{"formula": "Al substituting for Mo at the coincidence interface of tetragonal MoSi2(110) with TiN(001)", "case": "optimal segregation site, A = 1.06 nm² per solute, coincidence lattice of 6:12 surface meshes, azimuthal rotation 1.7°, TiN strained by 2.7% and -3.8%", "xc": "r2SCAN meta-GGA", "remark": "an idealized interface, with no sites tried inside the TiN; a lower, rearranged form isn't counted", "shortest Al-Si distance from the solute [Å]": 2.54, "shortest Al-Ti distance from the solute [Å]": 2.96, "shortest Al-Mo distance from the solute [Å]": 3.02, "shortest Al-N distance from the solute [Å]": 3.10, "Bader charge of the Al solute [e]": 1.42, "Voronoi volume of the Al solute [Å³]": 15.6}
{"formula": "amorphous InGaO_x (In/Ga = 1/2)", "case": "O atom (bonded to 1 In and 2 Ga; to 2 In and 2 Ga without the defect; 3.73 Å from the defect) at an O vacancy (charge +2; the missing O was bonded to 3 In and 1 Ga; nearest metals In at 2.3 Å, In at 2.3 Å, Ga at 2.5 Å, In at 2.9 Å and Ga at 3.6 Å)", "xc": "r2SCAN meta-GGA", "remark": "not checked against measurements; a learned potential made the glass; includes a lasting rearrangement of the glass; without the cell's charged background, about 0.2 eV higher per unit of positive charge; with the core hole its sign may differ", "initial-state O 1s binding-energy shift (relative to its element's mean in the defect-free film) [eV]": -0.02, "initial-state O 1s binding-energy shift (relative to the same atom without the defect) [eV]": 0.17}
{"formula": "clean (110) surface of GaAs", "case": "reaction H2O → OH* + H* (dissociative adsorption), A = 1.35 nm² per surface cell", "xc": "rev-vdW-DF2//r²SCAN+rVV10", "remark": "r2SCAN+rVV10 missed its lab check on barriers", "activation barrier (from the adsorbed state) [eV]": 1.44, "transition-state energy (relative to the separated reactants) [eV]": 0.64, "reverse barrier [eV]": 0.56}
{"formula": "amorphous Al2O3 on amorphous SiO2", "case": "O atom (bonded to 3 Al at 1.76 to 1.82 Å; 2.6 Å from the defect's centre; 2.9 Å into the amorphous Al2O3 from the interface) at an O vacancy (charge 0; 5.2 Å into the amorphous Al2O3 from the interface) in a stack", "xc": "HSE06 ΔSCF", "remark": "atoms' shifts narrowly missed their lab check; one small model of the interface", "core-level O 1s binding-energy shift (relative to the mean line inside the amorphous Al2O3 without the defect) [eV]": 0.64}
{"formula": "baddeleyite-type hafnium dioxide", "case": "vacancy–W complex (VO–WHf), charge +1, spin 1/2, on the O site with 4 Hf at a mean 2.20 Å, about C1 symmetry, nucleus: Hf with 6 O at 2.03 to 2.25 Å, 3.38 Å from the atom with the most spin", "xc": "HSE06 hybrid DFT", "remark": "hardly checked against measurements for such a metal; the isotropic part lacks core polarization", "principal ¹⁷⁷Hf hyperfine value (smallest in size) [MHz]": -7.08, "principal ¹⁷⁷Hf hyperfine value (middle in size) [MHz]": -7.83, "principal ¹⁷⁷Hf hyperfine value (largest in size) [MHz]": -11.4}
{"formula": "the gas-phase protolysis WCl5F + HF → WCl4F2 + HCl", "xc": "PBE0-D3(BJ)//ωB97X-D3(BJ)", "remark": "the same calculation in ωB97M-V missed its lab check on transition metals' reaction enthalpies", "reaction enthalpy at 298 K [kJ/mol]": -26.4}
{"formula": "a-In–Ga–Zn–O with cation ratio In:Ga:Zn = 5:1:6", "case": "In atom (with a share of the trapped electrons; neighbours O at 2.12, 2.15, 2.16, 2.22 and 2.52 Å; nearest metal Zn at 2.94 Å; 4.73 Å from the defect) at interstitial H (charge -1; as a hydroxyl; nearest metals In at 2.6 Å, In at 2.6 Å, In at 2.6 Å, Ga at 2.7 Å and Zn at 2.9 Å)", "xc": "HSE06 ΔSCF on r²SCAN geometries", "remark": "not checked against measurements; a learned potential made the glass; it may ionize in a larger cell; metals trap two of the electrons, and in HSE06 such forms are almost never as stable as charge +1; includes a lasting rearrangement of the glass; without the cell's charged background, about 0.2 eV higher per unit of positive charge", "core-level In 3d binding-energy shift (relative to its element's mean in the defect-free film) [eV]": -0.55}
{"formula": "AlN (wurtzite), Y content 25% of all cation sites, adjacent basal planes filled in turn by Y", "case": "σ = 0, Al36Y12N48 cell, lowest unconstrained +P → −P path found for 48 f.u.", "xc": "DFT (PBEsol)", "remark": "not checked against measurements", "switching barrier [meV per formula unit]": 35.2}
{"formula": "cubic Al8As7Sb", "sg": "F-43m", "case": "Al-site Cd (CdAl), ordered alloy, 16e site, 3 As + 1 Sb neighbours at a mean 2.49 Å", "xc": "HSE06 hybrid DFT", "remark": "not checked against measurements", "transition level above valence band (0/-1) [eV]": 0.74, "transition level below conduction band (0/-1) [eV]": 0.92}
{"formula": "α-dibismuth tritelluride", "case": "Co interstitial (Co_i)", "xc": "r²SCAN+rVV10 with HSE06 band edges", "remark": "a lower state may be missing; a further charge may be stable; this method missed its lab check", "lowest stable charge [e]": 0.00}
{"formula": "freestanding HfO2 membrane with (-111) faces and 6 cation layers, derived from the monoclinic P21/c polymorph", "case": "with 2 H2O taken up on each face, doped with 1 Si for Hf per 44 Å² cell, dopants in the outermost cation layer", "xc": "LDA on r²SCAN+rVV10 geometries", "remark": "the same calculation in r2SCAN+rVV10 missed its lab check; includes a lasting rearrangement of the host", "segregation energy from the film's middle (negative if favorable) [eV per Si]": -1.350}
{"formula": "dissociation of adsorbed HCOOH into adsorbed HCOO and H on CH2CHCH2-precovered Mo(321) (2.7 CH2CHCH2 per nm²)", "case": "in-plane cell area 1.11 nm²", "xc": "harmonic transition-state theory on r²SCAN+rVV10//rev-vdW-DF2", "remark": "the same calculation in rev-vdW-DF2 missed its lab check on clean surfaces' barriers; any barrier to entering the layer is left out", "log10 of the reaction probability per collision from the gas (300 °C, if the layer doesn't block it)": 0.0}
{"formula": "silver adatom on rhodium (111)", "case": "adsorbed without reacting with the surface", "xc": "RPBE", "remark": "the same calculation in r2SCAN+rVV10 missed its lab check", "binding energy against the free atom (positive if bound) [eV]": 1.97}
{"formula": "reaction AlH3(N(CH3)3)* → AlH2(N(CH3)3)* + H* on Al-terminated θ-CuAl2(001) precovered with 2.2 hfac per nm²", "case": "1.83 nm² cell, hfac: hexafluoroacetylacetonate", "xc": "harmonic transition-state theory on optB88-vdW//rev-vdW-DF2", "remark": "the same calculation in rev-vdW-DF2 missed its lab check on clean surfaces' barriers; the surface itself rearranges; the layer rearranges into a lower form than its reference; the layer has a lower arrangement that the search missed; counts from the reactant's rearranged layer; the top may be too high, as its layer is in a higher form than the reactant's; the search may have missed a lower arrangement of the layer; may be too fast, as any rise to the separated fragments isn't counted", "log10 of the forward rate constant in s⁻¹ (200 °C)": 9.4, "log10 of the forward rate constant in s⁻¹ (300 °C)": 10.3, "log10 of the forward rate constant in s⁻¹ (400 °C)": 10.9}
{"formula": "α-quartz GeO2", "sg": "P3121", "case": "Al on Ge's site next to P on Ge's site, charge +1, spin 1/2, about C1 symmetry, nucleus: O with 1 Al at 1.69 Å and 1 Ge at 1.72 Å, 2.73 Å from the atom with the most spin", "xc": "HSE06 hybrid DFT", "remark": "HSE06, which gave the structure, may spread the hole too far", "net p spin on the atom (in its PAW sphere) [electrons]": 0.050}
{"formula": "clean Ru(0001)", "case": "band of the symmetric C-H stretch of CH3 bonded to N (3 modes per cell) at the reacting site after the step Ta(NMe2)5 → Ta(NMe2)4* + NMe2*, in-plane cell area of 1.0 nm²", "xc": "r²SCAN+rVV10", "remark": "the product may have lower forms", "mean length of the stretching bonds [Å]": 1.103, "Cartesian force constant between the bond's two atoms (along the bond) [eV/Å²]": 26.6}